{"compound": "Ag4GeO4", "space_group": "P-1", "method": "r²SCAN", "me* at 5° from c [m₀]": 0.40, "electron effective mass at 13° from [1−10] [m₀]": 0.43, "electron effective mass at 24° from [110] [m₀]": 0.56}
{"compound": "Ba13Sn8Si6P22", "space_group": "I-42m, #121", "method": "r2SCAN+rVV10", "me* (∥ ab) [m₀]": 0.97, "me* along c [m₀]": 0.69}
{"compound": "RbPO2F2", "space_group": "Pnma, #62", "method": "r²SCAN", "electron effective mass along a [m₀]": 0.52, "me* along c [m₀]": 0.55, "me* along b [m₀]": 0.58}
{"compound": "Ca2Mg(PO4)2·2H2O", "space_group": "P-1", "method": "r²SCAN", "electron effective mass at 10° from [110] [m₀]": 0.47, "electron effective mass at 10° from c* [m₀]": 0.48, "electron effective mass at 5° from [1−10] [m₀]": 0.55}